Calculated properties

compound & system & theory & remark & result \\
\hline
amorphous In-Zn oxide (In:Zn = 5:1) & In atom (bonded to 6 O; 3.55 Å from the defect) at interstitial H (charge -1; as H on metal; nearest metals In at 1.9 Å, In at 1.9 Å, In at 3.1 Å, In at 3.3 Å and Zn at 3.4 Å) & DFT-r2SCAN & such values missed their lab check, which had only other elements; a learned potential made the glass; usually not the lowest form at this charge & C_Q (e²qQ/h) of ¹¹⁵In -265 MHz; EFG tensor asymmetry 0.30 \\
indium gallium oxide (amorphous, 2 In per 1 Ga) & In atom (bonded to 5 O at 2.10 to 2.17 Å), quenched structure 4, no defects & HSE06 on r2SCAN geometries & such values missed their lab check, which had only other elements; a learned potential made the glass; the sign means little, as η is near 1 & C_Q (e²qQ/h) of ¹¹⁵In -210 MHz \\
indium zinc oxide (amorphous, 2 In per 1 Zn) & In atom (bonded to 6 O at 2.10 to 2.35 Å), quenched structure 7, no defects & DFT-r2SCAN & such values missed their lab check, which had only other elements; a learned potential made the glass & C_Q (e²qQ/h) of ¹¹⁵In -247 MHz; EFG tensor asymmetry 0.62 \\
indium gallium oxide (amorphous, 3 In per 1 Ga) & In atom (bonded to 5 O; to 4 O without the defect; 2.71 Å from the defect) at an O vacancy holding two H (charge +2; as one H on metal and a hydroxyl; the missing O was bonded to 2 In and 2 Ga; nearest metals Ga at 1.8 Å, In at 2.4 Å, Ga at 2.4 Å, In at 2.4 Å and Ga at 3.4 Å) & HSE06 on r2SCAN geometries & such values missed their lab check, which had only other elements; a learned potential made the glass & C_Q (e²qQ/h) of ¹¹⁵In -404 MHz \\
glassy In$_{2}$O$_{3}$ & In atom (neighbours O at 2.08, 2.14, 2.26, 2.29 and 2.32 Å; H at 1.85 Å; nearest metal In at 3.04 Å; 1.85 Å from the defect) at an O vacancy holding one H (charge -1; as H on metal; the missing O was bonded to 4 In; nearest metals In at 1.9 Å, In at 2.2 Å, In at 2.4 Å, In at 2.4 Å and In at 3.4 Å) & DFT-r2SCAN & such values missed their lab check, which had only other elements; a learned potential made the glass; it may ionize in a larger cell; metals trap two of the electrons, and in HSE06 such forms are almost never as stable as charge +1; includes a lasting rearrangement of the glass & C_Q (e²qQ/h) of ¹¹⁵In -276 MHz; EFG tensor asymmetry 0.56 \\
a-In–Ga–Zn–O with cation ratio In:Ga:Zn = 10:1:1 & In atom (bonded to 6 O; 3.81 Å from the defect) at interstitial H (charge +1; as a hydroxyl; nearest metals In at 2.4 Å, In at 2.6 Å, In at 2.7 Å, In at 2.8 Å and In at 3.1 Å) & HSE06 on r2SCAN geometries & such values missed their lab check, which had only other elements; a learned potential made the glass; the sign means little, as η is near 1 & C_Q (e²qQ/h) of ¹¹⁵In 223 MHz \\